amorphous form of Ga2O3, O atom (bonded to 3 Ga; 3.88 Å from the defect) at interstitial H (charge +1; as a hydroxyl; nearest metals Ga at 2.4 Å, Ga at 2.6 Å, Ga at 2.6 Å, Ga at 3.1 Å and Ga at 3.4 Å)
functional: r2SCAN
remark: not checked against measurements; a learned potential made the glass; includes a lasting rearrangement of the glass; without the cell's charged background, about 0.2 eV higher per unit of positive charge; with the core hole its sign may differ
initial-state O 1s core-level shift (CLS) from the mean O binding energy in the defect-free film: -0.21 eV
O 1s binding energy shift in the initial-state approximation, relative to the same atom without the defect: -0.02 eV

rutile titanium dioxide, Al dopant on a Ti site, charge +1, spin 1, about Cs symmetry, nucleus: O with 2 Ti at 1.87 to 2.06 Å and 1 Al at 1.92 Å, 2.66 Å from the atom with the most spin
functional: r2SCAN on HSE06 geometries
e²qQ/h for ¹⁷O: -1.82 MHz
Voronoi spin population of the atom: 0.074 electrons

CHF3/fluorinated α-Al2O3(0001) (15.3 bridging F nm⁻²), undissociated, 0.73 molecules/nm²
functional: HSE06-D3//r2SCAN+rVV10
remark: not checked against measurements
ΔE_ads (negative means binding): -0.19 eV

gaseous Ni(PF3)2, name: bis(trifluorophosphine)nickel
functional: B2GP-PLYP-D3(BJ)//ωB97X-D3(BJ)
remark: not checked against measurements; the double hybrid and the other functionals disagree; spin-contaminated
adiabatic EA: -0.36 eV
anion VDE: -0.09 eV

gas-phase dissociative ionization e⁻ + RhCp(CO)(PF3) → RhCp(PF3) + CO⁺ + 2 e⁻
functional: B2GP-PLYP-D3(BJ)//ωB97X-D3(BJ)
remark: not checked against measurements; a ground state's spin is unsure
minimum energy thermochemically required for the reaction at 0 K: 16.65 eV

bare Rh(111), surface Rh atom (bonded to 9 Rh, and to C of the adsorbate; 0.1 Å above the adsorbate-free surface's top heavy atom) beside the adsorbed product of the step RuCp2 → Ru(C5H5)* + C5H5*, coverage 1.01 per nm²
functional: r2SCAN+rVV10
remark: the product may have lower forms
shortest Rh-Rh bond distance: 2.66 Å
d_max(Rh–Rh): 2.72 Å
surface–adsorbate Rh–C bond length: 2.11 Å

zinc-blende SiGe, vacancy–F complex (Va_Ge–F_i), alloy with ordered site occupancy, spin-only moment 2 μ_B at charge state -1, 1 μ_B at charge state -2
functional: HISS
remark: the spin is unsure; such values missed their lab check
E_rel (q = -1, from the q = -2 geometry): 0.17 eV
Huang-Rhys parameter for charge state -1, from the relaxed geometry of charge state -2: 17
effective mode energy in charge state -1, one-dimensional -1/-2 configuration coordinate: 10 meV
E_rel (q = -2, from the q = -1 geometry): 0.20 eV
Huang-Rhys parameter for charge state -2, from the relaxed geometry of charge state -1: 15
effective mode energy in charge state -2, one-dimensional -1/-2 configuration coordinate: 13 meV

isolated slab with 6 metal-atom layers built from bulk P21/c HfO2 in the (010) orientation, 2 O adsorbed as peroxide per 26 Å² cell on each surface
functional: HSE06 on r2SCAN+rVV10 geometries
remark: not checked against measurements
surface energy σ (mean of both faces, relative to the crystal and free O2 at 0 K): 1.74 J/m2
formation energy relative to monoclinic P21/c bulk and gas-phase O2 at 0 K: 477.4 meV per cation
E_ads per O bound as peroxide (vs. bare film + O2, negative if favorable): 0.256 eV
magnitude of the vacuum potential step across the slab: 0.01 eV
change in ionization potential relative to the bare film (from the bulk VBM, averaged over both surfaces): -0.07 eV

Si(100)-(2×1) with every dimer capped by one NH2 and one H, the NH2 groups aligned on one side of the row, C atom (in C9H24HfN3; bonded to 3 H and C; one of 3 alike) of the adsorbed product of the step N-H* + Hf(NEtMe)4 → N-Hf(NEtMe)3* + HNEtMe, 0.85 nm⁻² coverage
functional: r2SCAN ΔSCF on r2SCAN+rVV10 geometries
remark: its lab check passed, but had no case like this; the product may have lower forms
C 1s core-level binding energy (CLBE, from the surface's pre-adsorption vacuum level, aligned to one measured peak): 289.11 eV

product complex of the gas-phase reaction HN(CH3)2 + Si(OH)3(Si(OH)3) → SiH(OH)3 + Si(OH)3(N(CH3)2), singlet; second reactant: a molecular model of an oxygen vacancy, which is an Si-Si bond; surface modeled: silica
functional: ωB97X-D3(BJ)
d(Si–N) for the bond formed by the reaction: 1.70 Å
MBO of the Si–N bond that forms in the reaction: 1.13

a-In–Ga–Zn–O with cation ratio In:Ga:Zn = 1:1:2, In atom (bonded to 5 O; to 6 O without the defect; 3.81 Å from the defect) at interstitial H (charge -1; as H on metal; nearest metals Zn at 1.7 Å, In at 1.9 Å, Zn at 2.7 Å, Ga at 2.9 Å and Zn at 3.4 Å)
functional: HSE06 on r2SCAN geometries
remark: such values missed their lab check, which had only other elements; a learned potential made the glass; usually not the lowest form at this charge; includes a lasting rearrangement of the glass
QCC C_Q for In-115: -328 MHz

hafnon (hafnium silicate), Si antisite on the Hf site, charge 0, atom: O with 2 Si at 1.65 to 1.77 Å and 1 Hf at 2.16 Å, 1.8 Å from the defect
functional: HSE06 ΔSCF on r2SCAN geometries
remark: such values missed their lab check
O 1s XPS chemical shift relative to the defect-free host: 1.25 eV